Computed values

Pd₇Cu₂ [#162], point defect V_Cu (q = 0), 27-atom cell by r2SCAN meta-GGA => average DOS within approximately ±0.4 eV of the Fermi level 1.286 states/eV per atom
Hf₂Zr₅C₇ [#166], point defect V_C (q = 0) (site 3 of 4), 42-atom cell by DFT (PBEsol) => average DOS within approximately ±0.4 eV of the Fermi level 0.174 states/eV per atom
Y₂GaSnGe [#11], point defect Li_Ga, 1 in 6 by r2SCAN+SOC => average DOS within approximately ±0.4 eV of the Fermi level 0.493 states/eV per atom
WCr₇ [#166] by r2SCAN+rVV10 => average DOS within approximately ±0.4 eV of the Fermi level 0.687 states/eV per atom
Ti₂Pt₉Ge [#123], point defect Cu_Pt (site 1 of 4), 1 in 18 by HSEsol => average DOS within approximately ±0.4 eV of the Fermi level 0.292 states/eV per atom
Sn₂Si₅C₄Ge₃ [#8], point defect P_Ge (next to 4 Si), 11.1% P by r2SCAN meta-GGA => average DOS within approximately ±0.4 eV of the Fermi level 0.150 states/eV per atom
Sr₆IrPt [#163], point defect Sr_Pt (q = 0), 32-atom cell by DFT-LDA => average DOS within approximately ±0.4 eV of the Fermi level 0.585 states/eV per atom
Au₂CuSn₃ [#11], point defect Pt_Cu, 1 in 4 by HISS => average DOS within approximately ±0.4 eV of the Fermi level 0.284 states/eV per atom
Pd2Si [P-62m], Re substituting for Si (site 2 of 2), 16.7% Re by mBEEF => average DOS within approximately ±0.4 eV of the Fermi level 0.385 states/eV per atom
Hf6PtTe2 [P31m] by DFT (PBEsol) => average DOS within approximately ±0.4 eV of the Fermi level 0.602 states/eV per atom
La₂Au₃ [#139], point defect Pt_Au (next to 6 Au and 8 La), 1 in 15 by DFT-LDA => average DOS within approximately ±0.4 eV of the Fermi level 0.626 states/eV per atom
Sr₂Pt₄GaAl₃ [#21] by vdW-DF-C09 => average DOS within approximately ±0.4 eV of the Fermi level 0.480 states/eV per atom
Sc₃ZrSn₂ [#115], point defect Hf_Zr, 1 in 4 by DFT (PBEsol) => average DOS within approximately ±0.4 eV of the Fermi level 0.846 states/eV per atom
AuCu₃ [#139], point defect V_Cu (q = 0) (site 1 of 2), 32-atom cell by BEEF-vdW => average DOS within approximately ±0.4 eV of the Fermi level 0.298 states/eV per atom
Au7AgIn2Sn2 [C2/m] by r2SCAN meta-GGA => average DOS within approximately ±0.4 eV of the Fermi level 0.357 states/eV per atom
Pt₂Ni₃CuAl₆ [#38], point defect V_Al (q = 0) (next to 6 Al, 4 Ni and 4 Pt), 24-atom cell by r2SCAN meta-GGA => average DOS within approximately ±0.4 eV of the Fermi level 0.363 states/eV per atom
FeNi₂GeO₆ [#146], point defect Al_Ge, 1 in 4 by r2SCAN+rVV10 (remark: doubtful: the cells may differ in a second way, such as a distortion that only some of them made, so their differences needn't come from the stated change) => average DOS within approximately ±0.4 eV of the Fermi level 0.204 states/eV per atom
Ir₂NiCu₂Al₃ [#35] by DFT-LDA => average DOS within approximately ±0.4 eV of the Fermi level 0.533 states/eV per atom
YRh₂B₂C [#69] by DFT (PBEsol) => average DOS within approximately ±0.4 eV of the Fermi level 0.364 states/eV per atom
Ca₂MgPd₄Sb₃ [#115], point defect Mg_Pd (q = 0) (site 2 of 3), 30-atom cell by DFT (PBEsol) => average DOS within approximately ±0.4 eV of the Fermi level 0.404 states/eV per atom
Ba₂CaPt₇Al₂ [#166] by TM => average DOS within approximately ±0.4 eV of the Fermi level 0.380 states/eV per atom
WMo₇ [#123] by DFT (PBEsol) => average DOS within approximately ±0.4 eV of the Fermi level 0.655 states/eV per atom
LiSnS₂ [#166], point defect Liᵢ (q = 0), 28-atom cell by rev-vdW-DF2 (remark: doubtful: the cells may differ in a second way, such as a distortion that only some of them made, so their differences needn't come from the stated change) => average DOS within approximately ±0.4 eV of the Fermi level 0.184 states/eV per atom
Ca₄Ag₃Ge [#166], point defect Bi_Ge, 1 in 4 by DFT-LDA => average DOS within approximately ±0.4 eV of the Fermi level 0.451 states/eV per atom
Mg₃HfZr₁₂ [#123], point defect Ca_Mg (site 1 of 2), 1 in 6 by SG4 => average DOS within approximately ±0.4 eV of the Fermi level 1.205 states/eV per atom
La₂Au₄Ga₃Sb [#115], point defect V_La (q = 0), 30-atom cell by HSEsol => average DOS within approximately ±0.4 eV of the Fermi level 0.419 states/eV per atom
Ti2WMoS8 [Imm2], neutral H interstitial, 24-atom cell by HSE06+D3(BJ) (remark: doubtful: the average over energy may be far from the value at the Fermi level itself, and can even change the other way) => average DOS within approximately ±0.4 eV of the Fermi level 0.173 states/eV per atom
CoAsS [#31], point defect As_Co (q = 0), 24-atom cell by DFT (PBEsol) => average DOS within approximately ±0.4 eV of the Fermi level 0.318 states/eV per atom
TiAu2 [I4/mmm] by DFT (PBEsol) => average DOS within approximately ±0.4 eV of the Fermi level 0.686 states/eV per atom, spin polarization P close to the Fermi level 19.18 %, largest atomic spin magnetic moment 0.240 μ_B
CaYSeS [R3m], neutral Se vacancy, 28-atom cell by DFT-LDA => average DOS within approximately ±0.4 eV of the Fermi level 0.378 states/eV per atom
Mo₃S₃Br [#148] by HSE06 hybrid DFT => average DOS within approximately ±0.4 eV of the Fermi level 0.427 states/eV per atom
Pt₁₃Ag₃ [#38] by HSEsol => average DOS within approximately ±0.4 eV of the Fermi level 0.860 states/eV per atom